With r2SCAN+rVV10 and r2SCAN, we obtain for double perovskite HoNaCs$_{2}$Cl$_{6}$ a Raman peak area percent (strongest line) of 80.